Relaxed structures from a DFT study of Hf on Si's site near the interface of monoclinic HfO2(001) on amorphous SiO2

They can include metastable forms and reference structures, such as a clean host or a free molecule. Learned potentials proposed many of the starting structures, and made any amorphous part.

A periodic cell (Hf51O178Si38, charge -1, net moment 1 μB), relaxed in r2SCAN:
267
Lattice="11.4649 0 0 0.1224 11.5557 0 0 0 26.6217" pbc="T T T"
O 1.198 6.691 0.045
O 2.87 8.639 0.074
O 7.865 8.882 0.103
O 3.419 11.327 0.079
O 10.482 1.832 0.16
O 0.666 3.967 0.228
O 6.115 4.164 0.319
O 9.518 5.221 0.404
O 0.578 9.277 0.532
O 2.824 2.284 0.561
O 7.442 0.235 0.656
Hf 5.663 11.418 0.698
O 5.369 7.018 0.792
Hf 3.453 6.737 0.934
Hf 9.961 9.027 1.006
Hf 7.731 4.473 1.245
Hf 0.78 2.236 1.292
Hf 9.118 0.787 1.426
Hf 4.704 3.178 1.398
Hf 11.522 5.527 1.51
Hf 2.397 10.095 1.542
Hf 6.78 7.975 1.643
O 1.166 0.274 1.794
O 8.266 2.665 1.834
O 3.593 4.868 1.763
O 5.821 9.722 1.883
O 10.576 7.317 1.969
O 5.451 1.437 2.377
O 7.712 6.164 2.444
O 10.114 10.688 2.438
O 3.279 8.363 2.562
O 0.896 3.748 2.67
O 1.693 6.295 2.73
O 8.581 8.666 2.722
O 10.777 1.727 2.779
O 6.267 4.013 2.85
O 3.837 10.972 2.782
O 10.237 5.07 3.208
O 8.117 0.546 3.313
O 3.536 2.857 3.275
O 1.23 9.719 3.279
O 5.886 7.585 3.506
Hf 7.124 2.286 3.696
Hf 2.581 4.625 3.682
Hf 9.473 6.939 3.681
Hf 4.817 9.341 3.736
Hf 0.32 11.54 3.662
Hf 3.954 1.048 4.038
Hf 1.758 7.911 4.095
Hf 8.647 10.286 4.102
Hf 10.84 3.35 4.171
Hf 6.292 5.689 4.163
O 1.918 0.789 4.42
O 8.828 3.017 4.532
O 4.299 5.403 4.476
O 11.205 7.542 4.543
O 6.632 10.033 4.461
O 5.846 1.301 5.053
O 8.193 5.915 5.119
O 10.531 10.532 5.065
O 1.296 3.627 5.161
O 3.628 8.23 5.154
O 11.13 1.455 5.36
O 6.573 3.772 5.404
O 2.029 6.068 5.393
O 8.928 8.37 5.375
O 4.348 10.708 5.352
O 3.58 2.015 5.939
O 1.346 8.951 5.916
O 10.472 4.39 5.971
O 8.263 11.28 5.951
O 5.936 6.579 6.067
Hf 1.572 1.732 6.293
Hf 8.455 4.047 6.346
Hf 10.836 8.607 6.323
Hf 6.258 10.953 6.294
Hf 3.907 6.348 6.361
Hf 9.889 0.403 6.713
Hf 5.301 2.738 6.72
Hf 3.085 9.636 6.731
Hf 0.76 5.047 6.787
Hf 7.686 7.334 6.78
O 2.111 11.425 7.042
O 8.957 2.229 7.145
O 4.336 4.519 7.138
O 6.693 9.109 7.099
O 11.297 6.845 7.232
O 6.2 1.039 7.672
O 1.64 3.342 7.743
O 10.866 10.26 7.653
O 8.561 5.646 7.782
O 3.989 7.946 7.768
O 4.764 10.514 7.936
O 0.087 1.282 7.964
O 7.001 3.621 8.007
O 2.425 5.914 8.038
O 9.334 8.184 8.035
O 8.822 0.078 8.54
O 1.991 9.285 8.51
O 4.274 2.428 8.564
O 11.136 4.697 8.634
O 6.654 7.028 8.697
Hf 7.902 1.867 8.906
Hf 5.655 8.799 8.935
Hf 1.077 11.101 8.874
Hf 3.306 4.2 8.974
Hf 10.221 6.509 9.061
Hf 4.698 0.586 9.286
Hf 0.153 2.884 9.379
Hf 7.09 5.199 9.436
Hf 2.485 7.546 9.446
Hf 9.374 9.82 9.351
O 2.697 0.241 9.672
O 7.382 9.533 9.722
O 9.627 2.434 9.883
O 5.082 4.891 9.863
O 0.518 7.099 9.92
O 11.252 10.113 10.212
O 6.585 0.825 10.263
O 2.015 3.163 10.319
O 8.951 5.386 10.426
O 4.417 7.723 10.398
O 0.449 0.98 10.549
O 7.321 3.287 10.543
O 5.128 10.221 10.515
O 2.813 5.591 10.64
O 9.679 7.916 10.73
O 4.312 1.601 11.084
O 2.103 8.842 11.109
O 8.962 10.94 11.148
O 11.245 3.866 11.273
Hf 2.305 1.198 11.527
O 6.701 6.104 11.534
Hf 9.207 3.622 11.596
Hf 4.698 5.916 11.628
Hf 7.054 10.445 11.6
Hf 0.111 8.25 11.705
Hf 6.125 2.183 11.796
Hf 10.744 11.524 11.832
Hf 3.844 9.461 11.9
Hf 1.549 4.582 12.038
Hf 8.416 7.014 12.354
O 7.517 8.738 12.365
O 3.028 11.14 12.369
O 4.996 3.84 12.492
O 1.459 6.884 12.576
O 11.007 9.83 12.724
O 9.636 1.645 12.804
O 7.205 0.657 12.889
O 2.528 2.877 12.851
O 4 7.723 13.021
O 0.7 0.668 13.136
O 7.599 3.064 13.055
O 9.357 4.915 13.114
O 5.463 10.491 13.092
O 10.486 7.058 13.161
O 3.282 5.398 13.279
Si 3.987 3.079 13.54
O 4.769 1.577 13.619
Si 8.245 1.698 13.649
Si 2.708 6.89 13.598
O 0.484 4.78 13.675
Si 10.59 5.581 13.947
Si 5.035 0.029 14.246
O 8.106 6.927 14.348
O 1.601 9.836 14.273
Si 0.846 11.31 14.458
O 3.86 3.504 15.05
O 2.28 7.413 15.079
O 3.943 10.995 15.097
O 10.801 11.074 15.052
O 8.201 1.678 15.276
O 6.136 0.247 15.4
Si 1.591 8.81 15.542
O 8.952 9.172 15.487
O 10.417 5.408 15.556
O 1.549 0.437 15.698
Si 8.252 7.708 15.729
O 11.5 8.675 15.945
Si 10.336 9.821 15.982
Si 6.883 1.4 16.232
Si 2.907 11.127 16.312
O 5.992 2.76 16.409
O 6.784 7.895 16.357
Si 4.597 3.603 16.467
O 4.765 5.188 16.721
O 2.416 9.613 16.702
O 9.083 6.995 16.962
Si 10.287 5.921 17.082
O 3.535 3.005 17.515
O 10.186 10.371 17.479
O 3.424 0.345 17.566
O 0.218 6.601 17.552
O 4.614 7.736 17.649
O 7.194 0.819 17.709
Si 6.129 8.342 17.745
Si 4.252 6.17 17.91
O 6.345 9.93 17.853
O 2.68 6.022 18.163
O 10.02 4.793 18.26
Si 3.078 1.72 18.365
O 1.499 1.741 18.671
Si 7.028 11.114 18.719
Si 1.249 6.418 18.778
O 6.762 7.697 19.104
Si 10.059 10.635 19.055
O 5.094 5.655 19.19
O 10.736 0.429 19.422
O 8.466 10.735 19.385
O 1.372 7.784 19.612
O 3.97 1.766 19.691
Si 10.733 4.458 19.716
O 0.688 5.242 19.735
Si 0.382 1.523 19.832
O 10.772 9.432 19.878
O 5.921 11.396 19.86
O 11.024 2.896 19.96
Si 6.257 6.441 19.988
O 7.487 5.465 20.295
O 1.834 10.2 20.444
Si 0.751 8.982 20.477
Si 4.828 0.835 20.685
O 9.863 4.927 21.001
O 1.182 1.068 21.187
O 5.885 1.776 21.445
O 5.571 6.874 21.395
O 3.682 0.065 21.576
Si 8.376 5.074 21.598
Si 2.196 11.309 21.591
O 5.277 4.241 21.957
O 0.553 8.541 22.025
O 7.792 3.646 22.172
Si 6.29 3.034 22.363
Si 5.114 5.772 22.488
O 8.26 6.28 22.692
O 3.649 5.995 23.038
O 1.688 10.672 23.014
Si 0.726 9.384 23.397
O 6.017 5.88 23.818
O 6.101 2.414 23.857
Si 7.361 6.716 23.997
O 10.748 9.819 23.952
O 1.94 4.599 24.066
O 7.047 8.286 24.183
O 10.145 0.699 24.376
O 11.069 3.031 24.436
Si 3.367 5.192 24.444
O 10.32 5.839 24.421
O 8.27 10.471 24.526
O 3.537 1.471 24.603
O 1.336 8.451 24.567
O 4.304 3.922 24.834
Si 9.806 10.78 24.838
Si 4.859 2.423 24.884
Hf 0.327 4.728 25.062
Si 11.064 1.677 25.239
Si 7.232 9.479 25.287
O 7.964 6.233 25.418
O 1.123 1.141 25.678
O 3.476 6.162 25.684
O 5.897 10.267 25.692
Si 9.561 6.31 25.754
Si 2.751 1.124 25.987
O 10.072 7.798 26.052
Si 1.373 8.23 26.165
O 5.252 1.829 26.361
O 9.97 10.764 26.457

A periodic cell (Hf51O178Si38), relaxed in r2SCAN:
267
Lattice="11.4649 0 0 0.1224 11.5557 0 0 0 26.6217" pbc="T T T"
O 3.376 11.284 0.045
O 2.74 8.459 0.09
O 7.862 8.916 0.122
O 10.499 1.86 0.182
O 0.631 4.042 0.279
O 6.195 4.16 0.322
O 9.694 5.326 0.346
O 0.541 9.255 0.523
O 2.836 2.266 0.569
O 5.447 7.03 0.64
O 7.443 0.226 0.691
Hf 5.667 11.412 0.719
Hf 3.586 6.735 0.945
Hf 9.943 9.058 1.011
Hf 7.822 4.495 1.205
Hf 0.804 2.227 1.284
Hf 9.131 0.794 1.429
Hf 4.762 3.181 1.403
Hf 2.378 10.054 1.51
Hf 0.075 5.542 1.629
Hf 6.807 7.974 1.64
O 1.17 0.258 1.77
O 8.324 2.694 1.822
O 3.671 4.888 1.8
O 5.829 9.702 1.88
O 10.585 7.344 1.98
O 5.474 1.441 2.383
O 7.753 6.168 2.41
O 10.12 10.689 2.438
O 3.304 8.341 2.54
O 0.905 3.748 2.677
O 1.692 6.283 2.707
O 8.574 8.67 2.727
O 3.845 10.96 2.746
O 10.822 1.721 2.778
O 6.316 4.018 2.828
O 10.254 5.074 3.191
O 8.144 0.565 3.317
O 3.555 2.851 3.264
O 1.249 9.706 3.258
O 5.859 7.546 3.449
Hf 7.146 2.299 3.704
Hf 2.619 4.607 3.697
Hf 9.471 6.971 3.7
Hf 4.827 9.34 3.727
Hf 0.342 11.532 3.662
Hf 3.97 1.034 4.032
Hf 1.773 7.914 4.108
Hf 8.657 10.303 4.11
Hf 10.866 3.325 4.197
Hf 6.31 5.675 4.161
O 1.933 0.785 4.407
O 8.855 3.024 4.528
O 4.323 5.376 4.488
O 11.223 7.528 4.541
O 6.643 10.015 4.454
O 5.865 1.303 5.043
O 8.208 5.921 5.1
O 3.642 8.233 5.142
O 10.548 10.539 5.058
O 1.323 3.625 5.162
O 4.36 10.713 5.334
O 11.15 1.463 5.358
O 6.596 3.772 5.394
O 2.052 6.069 5.375
O 8.949 8.374 5.368
O 3.598 2.012 5.925
O 1.359 8.955 5.898
O 8.273 11.281 5.944
O 10.491 4.398 5.96
O 5.951 6.589 6.046
Hf 1.595 1.728 6.303
Hf 10.85 8.606 6.333
Hf 6.267 10.952 6.295
Hf 8.473 4.047 6.355
Hf 3.925 6.344 6.368
Hf 9.902 0.404 6.721
Hf 5.315 2.736 6.723
Hf 3.1 9.637 6.734
Hf 0.779 5.05 6.796
Hf 7.695 7.338 6.786
O 2.127 11.422 7.035
O 8.972 2.231 7.14
O 4.358 4.521 7.138
O 6.708 9.113 7.096
O 11.318 6.849 7.23
O 10.878 10.257 7.646
O 6.21 1.035 7.664
O 1.653 3.337 7.738
O 8.571 5.646 7.768
O 4.002 7.944 7.759
O 4.773 10.511 7.925
O 0.1 1.276 7.959
O 7.014 3.618 8.001
O 2.439 5.909 8.03
O 9.346 8.182 8.028
O 8.832 0.076 8.53
O 1.999 9.281 8.497
O 4.283 2.426 8.553
O 11.148 4.696 8.623
O 6.663 7.026 8.683
Hf 7.912 1.866 8.912
Hf 5.663 8.799 8.94
Hf 1.087 11.098 8.879
Hf 3.319 4.199 8.981
Hf 10.229 6.507 9.066
Hf 4.703 0.586 9.288
Hf 0.161 2.883 9.382
Hf 7.097 5.199 9.441
Hf 9.379 9.818 9.357
Hf 2.492 7.546 9.452
O 2.704 0.242 9.665
O 7.388 9.531 9.72
O 9.635 2.431 9.879
O 5.091 4.888 9.862
O 0.526 7.094 9.918
O 11.259 10.116 10.206
O 6.591 0.83 10.257
O 2.024 3.166 10.315
O 8.963 5.378 10.408
O 4.427 7.725 10.391
O 0.457 0.981 10.545
O 7.33 3.287 10.54
O 5.133 10.225 10.51
O 2.824 5.595 10.636
O 9.685 7.916 10.723
O 4.316 1.604 11.077
O 2.11 8.839 11.1
O 8.966 10.944 11.14
O 11.251 3.864 11.267
Hf 2.309 1.202 11.531
O 6.71 6.105 11.524
Hf 9.212 3.621 11.6
Hf 4.704 5.915 11.634
Hf 7.057 10.452 11.603
Hf 0.113 8.249 11.706
Hf 6.128 2.186 11.798
Hf 10.748 11.53 11.833
Hf 3.852 9.462 11.901
Hf 1.552 4.587 12.041
Hf 8.413 7.02 12.371
O 7.518 8.746 12.363
O 3.026 11.137 12.358
O 5 3.845 12.487
O 1.461 6.88 12.569
O 11.005 9.831 12.712
O 9.637 1.652 12.8
O 2.533 2.881 12.849
O 7.21 0.661 12.883
O 4.003 7.717 13.012
O 0.703 0.668 13.133
O 7.603 3.067 13.053
O 9.355 4.928 13.105
O 5.459 10.499 13.089
O 10.484 7.067 13.165
O 3.283 5.397 13.277
Si 3.991 3.087 13.543
O 4.772 1.584 13.613
Si 2.708 6.89 13.597
Si 8.247 1.7 13.652
O 0.478 4.783 13.67
Si 10.588 5.586 13.949
Si 5.031 0.035 14.247
O 1.595 9.837 14.266
O 8.085 6.934 14.353
Si 0.838 11.309 14.458
O 3.869 3.517 15.049
O 10.786 11.07 15.032
O 2.274 7.414 15.072
O 3.93 11.012 15.092
O 8.199 1.679 15.276
O 6.136 0.247 15.395
Si 1.583 8.812 15.538
O 8.938 9.167 15.495
O 10.408 5.412 15.553
O 1.532 0.433 15.703
Si 8.23 7.708 15.742
O 11.492 8.679 15.94
Si 10.324 9.823 15.975
Si 6.881 1.398 16.234
Si 2.897 11.128 16.312
O 5.988 2.755 16.414
O 6.766 7.892 16.379
Si 4.595 3.601 16.475
O 4.768 5.181 16.748
O 2.413 9.611 16.695
O 9.057 6.982 16.966
Si 10.266 5.917 17.082
O 3.52 2.997 17.507
O 10.181 10.39 17.466
O 3.408 0.342 17.571
O 0.184 6.612 17.562
O 4.583 7.732 17.647
O 7.189 0.812 17.707
Si 6.094 8.343 17.76
Si 4.218 6.168 17.916
O 6.314 9.931 17.861
O 2.642 6.013 18.137
O 10.004 4.777 18.25
Si 3.059 1.72 18.363
O 1.481 1.743 18.674
Si 7.015 11.111 18.719
Si 1.224 6.416 18.776
Si 10.046 10.636 19.044
O 6.696 7.709 19.141
O 5.02 5.67 19.229
O 10.718 0.429 19.43
O 8.453 10.722 19.378
O 1.368 7.777 19.619
O 3.951 1.769 19.69
Si 10.711 4.453 19.709
O 0.662 5.244 19.737
Si 0.365 1.523 19.835
O 10.763 9.427 19.854
O 5.918 11.408 19.867
O 11.007 2.896 19.976
Si 6.185 6.453 20.022
O 7.419 5.476 20.319
O 1.822 10.197 20.441
Si 0.736 8.982 20.463
Si 4.811 0.838 20.68
O 9.822 4.933 20.98
O 1.167 1.065 21.19
O 5.502 6.87 21.443
O 5.853 1.79 21.452
O 3.671 0.063 21.575
Si 8.342 5.074 21.588
Si 2.186 11.307 21.584
O 5.244 4.242 22.037
O 0.518 8.553 22.016
O 7.771 3.647 22.173
Si 6.276 3.03 22.377
Si 5.07 5.776 22.549
O 8.243 6.269 22.703
O 1.689 10.667 23.014
O 3.61 5.967 23.146
Si 0.705 9.396 23.383
O 6.122 2.39 23.871
O 5.983 5.925 23.871
O 10.742 9.871 23.948
O 1.974 4.352 24.048
Si 7.353 6.72 23.999
O 7.082 8.293 24.21
O 10.129 0.75 24.389
O 10.442 5.918 24.424
O 11.006 3.117 24.505
Si 3.335 5.074 24.489
O 8.263 10.51 24.545
O 3.56 1.464 24.616
O 1.284 8.438 24.553
Si 9.803 10.821 24.842
Si 4.893 2.392 24.905
O 4.37 3.909 24.924
Hf 0.415 4.764 25.063
Si 11.045 1.729 25.247
Si 7.237 9.503 25.296
O 8 6.197 25.396
O 1.118 1.21 25.671
Si 9.585 6.399 25.688
O 5.892 10.275 25.703
O 3.208 5.995 25.779
Si 2.748 1.114 25.981
O 10.017 7.902 25.991
Si 1.229 8.147 26.137
O 5.277 1.812 26.387
O 0.818 6.603 26.514
O 9.971 10.804 26.465

A periodic cell (Hf51O178Si38, charge -2), relaxed in r2SCAN:
267
Lattice="11.4649 0 0 0.1224 11.5557 0 0 0 26.6217" pbc="T T T"
O 3.38 11.293 0.043
O 2.735 8.468 0.095
O 7.857 8.919 0.121
O 10.503 1.858 0.185
O 0.621 4.047 0.286
O 6.199 4.171 0.311
O 9.692 5.334 0.335
O 0.535 9.26 0.527
O 2.828 2.277 0.566
O 7.442 0.231 0.695
O 5.445 7.042 0.655
Hf 5.661 11.425 0.747
Hf 3.585 6.753 0.977
Hf 9.939 9.067 1.025
Hf 7.818 4.503 1.214
Hf 0.8 2.235 1.305
Hf 9.127 0.804 1.447
Hf 4.769 3.196 1.418
Hf 2.378 10.068 1.526
Hf 0.074 5.552 1.645
Hf 6.807 7.983 1.661
O 1.171 0.271 1.767
O 8.329 2.703 1.814
O 3.667 4.892 1.785
O 5.831 9.714 1.879
O 10.577 7.349 1.968
O 5.476 1.447 2.378
O 7.755 6.178 2.406
O 10.12 10.697 2.434
O 3.309 8.354 2.54
O 0.905 3.757 2.682
O 1.699 6.297 2.691
O 8.575 8.683 2.729
O 3.853 10.974 2.738
O 10.819 1.729 2.782
O 6.317 4.026 2.815
O 10.259 5.089 3.193
O 8.151 0.583 3.326
O 3.567 2.868 3.264
O 1.252 9.724 3.257
O 5.866 7.566 3.456
Hf 7.148 2.317 3.724
Hf 2.618 4.62 3.714
Hf 9.469 6.987 3.719
Hf 4.833 9.361 3.745
Hf 0.338 11.549 3.686
Hf 3.969 1.05 4.056
Hf 1.775 7.929 4.127
Hf 8.656 10.316 4.139
Hf 10.868 3.337 4.225
Hf 6.318 5.683 4.179
O 1.933 0.8 4.398
O 6.642 10.043 4.448
O 8.857 3.041 4.52
O 4.323 5.404 4.462
O 11.224 7.549 4.527
O 5.873 1.32 5.043
O 8.215 5.943 5.094
O 3.647 8.257 5.139
O 10.551 10.563 5.06
O 1.335 3.644 5.158
O 4.359 10.737 5.33
O 11.157 1.482 5.363
O 6.597 3.789 5.373
O 2.055 6.093 5.359
O 8.954 8.399 5.36
O 3.6 2.012 5.923
O 1.359 8.97 5.893
O 10.495 4.4 5.97
O 5.95 6.593 6.037
O 8.274 11.274 5.968
Hf 1.597 1.743 6.325
Hf 10.844 8.632 6.349
Hf 6.259 10.973 6.324
Hf 8.466 4.03 6.39
Hf 3.925 6.357 6.376
Hf 9.884 0.449 6.77
Hf 5.332 2.752 6.751
Hf 0.776 5.079 6.812
Hf 7.691 7.354 6.803
Hf 3.102 9.653 6.755
O 2.127 11.434 7.032
O 8.954 2.232 7.128
O 4.337 4.527 7.098
O 6.703 9.131 7.077
O 11.318 6.876 7.21
O 6.193 1.034 7.674
O 1.648 3.352 7.727
O 4.001 7.953 7.749
O 10.876 10.266 7.655
O 8.582 5.65 7.76
O 4.762 10.508 7.925
O 0.111 1.286 7.96
O 6.985 3.626 7.968
O 2.439 5.93 8.014
O 9.342 8.195 8.022
O 4.269 2.452 8.541
O 1.996 9.29 8.496
O 8.877 0.113 8.593
O 11.207 4.761 8.631
O 6.66 7.065 8.645
Hf 1.075 11.11 8.895
Hf 3.317 4.219 8.984
Hf 5.657 8.811 8.95
Hf 7.882 1.876 9.05
Hf 10.219 6.52 9.087
Hf 4.706 0.609 9.305
Hf 0.174 2.918 9.395
Hf 7.113 5.22 9.432
Hf 9.385 9.822 9.382
Hf 2.487 7.55 9.465
O 2.693 0.231 9.665
O 9.65 2.656 9.704
O 7.394 9.532 9.708
O 5.041 4.994 9.792
O 0.519 7.126 9.917
O 11.278 10.116 10.223
O 6.555 0.716 10.255
O 2.071 3.162 10.316
O 8.964 5.461 10.433
O 4.41 7.737 10.383
O 7.145 3.475 10.495
O 5.128 10.201 10.52
O 0.436 0.997 10.553
O 2.776 5.61 10.641
O 9.695 7.949 10.723
O 4.337 1.586 11.075
O 2.108 8.831 11.112
O 8.989 10.889 11.173
O 11.272 3.808 11.278
Hf 2.342 1.196 11.518
Hf 9.116 3.48 11.536
O 6.681 6.129 11.497
Hf 4.699 5.885 11.618
Hf 7.068 10.423 11.624
Hf 0.114 8.245 11.72
Hf 6.267 2.148 11.78
Hf 3.86 9.445 11.904
Hf 10.755 11.53 11.862
Hf 1.542 4.546 12.047
Hf 8.426 6.953 12.311
O 7.527 8.696 12.341
O 5.04 3.855 12.449
O 3.037 11.125 12.358
O 1.444 6.89 12.607
O 11.041 9.828 12.745
O 9.7 1.609 12.892
O 2.572 2.854 12.854
O 7.268 0.548 12.973
O 4.006 7.7 13.017
O 9.305 4.882 13.057
O 5.467 10.45 13.114
O 0.733 0.651 13.153
O 7.582 3.021 13.162
O 10.466 7.024 13.152
O 3.272 5.38 13.276
Si 4.061 3.057 13.486
O 4.831 1.558 13.602
Si 2.713 6.871 13.595
Si 8.277 1.645 13.678
O 0.46 4.75 13.673
Si 10.537 5.515 13.895
Si 5.071 0.024 14.24
O 8.061 6.889 14.329
O 1.625 9.819 14.287
Si 0.858 11.288 14.464
O 3.95 3.502 15.001
O 2.309 7.391 15.091
O 3.949 11.027 15.091
O 10.814 11.044 15.069
O 8.235 1.628 15.321
O 6.131 0.225 15.442
O 10.359 5.346 15.52
Si 1.619 8.788 15.546
O 8.973 9.118 15.457
O 1.54 0.408 15.729
Si 8.234 7.672 15.695
O 11.531 8.659 15.973
Si 10.342 9.779 15.968
Si 6.904 1.378 16.245
Si 2.92 11.11 16.306
Si 4.622 3.578 16.44
O 6.783 7.904 16.367
O 6.019 2.742 16.452
O 2.456 9.588 16.703
O 4.772 5.159 16.75
O 9.049 6.951 16.943
Si 10.242 5.867 17.034
O 3.52 2.974 17.456
O 0.174 6.543 17.521
O 10.135 10.313 17.472
O 3.41 0.314 17.59
O 4.596 7.71 17.639
O 7.198 0.801 17.735
Si 6.105 8.328 17.745
Si 4.217 6.149 17.904
O 6.306 9.915 17.888
O 2.64 6.006 18.14
O 9.978 4.747 18.234
Si 3.063 1.713 18.334
O 1.484 1.755 18.657
Si 1.202 6.385 18.745
Si 7.01 11.103 18.729
Si 10.029 10.613 19.036
O 6.703 7.685 19.128
O 5.006 5.658 19.231
O 10.72 0.41 19.373
O 8.444 10.712 19.405
O 1.314 7.75 19.593
O 3.948 1.784 19.671
Si 10.688 4.431 19.686
O 0.645 5.215 19.716
Si 0.356 1.508 19.797
O 10.744 9.427 19.885
O 5.913 11.41 19.879
O 10.983 2.872 19.958
Si 6.176 6.442 20.012
O 7.404 5.46 20.318
O 1.82 10.163 20.429
Si 0.721 8.958 20.46
Si 4.796 0.848 20.666
O 9.808 4.914 20.966
O 1.144 1.038 21.157
O 5.496 6.874 21.432
O 5.826 1.8 21.457
O 3.651 0.065 21.55
Si 8.333 5.07 21.585
Si 2.171 11.29 21.56
O 5.232 4.253 22.035
O 0.524 8.531 22.017
O 7.757 3.647 22.176
Si 6.257 3.038 22.382
Si 5.064 5.788 22.549
O 8.239 6.275 22.689
O 1.679 10.66 22.993
O 3.607 5.99 23.149
Si 0.697 9.391 23.38
O 6.109 2.403 23.875
O 5.986 5.937 23.86
O 10.73 9.876 23.924
Si 7.354 6.737 23.993
O 1.959 4.4 24.059
O 7.077 8.309 24.204
O 10.131 0.75 24.388
O 10.431 5.927 24.42
O 11.01 3.112 24.505
Si 3.327 5.107 24.503
O 8.26 10.514 24.541
O 3.554 1.481 24.62
O 1.28 8.453 24.558
Si 9.8 10.821 24.842
Si 4.882 2.411 24.915
O 4.359 3.928 24.908
Hf 0.394 4.771 25.08
Si 11.048 1.726 25.254
Si 7.23 9.515 25.306
O 7.999 6.212 25.384
O 1.12 1.2 25.653
Si 9.582 6.417 25.69
O 5.889 10.292 25.706
O 3.222 6.03 25.788
Si 2.744 1.121 25.988
O 10.012 7.921 25.981
Si 1.226 8.153 26.146
O 5.272 1.83 26.39
O 0.809 6.606 26.501
O 9.973 10.802 26.458
